DFT results

[DFT-HSE06] Zn on Al's site near the interface of amorphous Al2O3 on amorphous In3GaZn2O8, 2.3 Å into the amorphous Al2O3 from interface 2, at a site bonded to 4 O (remark: one site in one model; the glass itself may hold the carrier; this method missed its lab check; includes rebonding): E − EV of amorphous In3GaZn2O8 for the vertical 0 → -1 transition = 2.05 eV, E_relax after vertical transition (0 → -1) = 1.41 eV, configuration coordinate displacement ΔQ for the 0/-1 transition = 3.8 amu^½ Å